Sc₄Ni₃Si (Pmm2, no. 25) by r²SCAN -> first-step gravimetric H₂ capacity 1.05 %
BaTeO₃ (P2₁/m, no. 11) by r2SCAN+rVV10 -> total magnetic moment per atom 0.00 μB per atom
RbCu₂S₃ (Cmcm, no. 63), (150) surface plane by r²SCAN -> WF 4.01 eV
Mg14AlBi (P-6m2) by r²SCAN -> E_form -0.01 eV atom⁻¹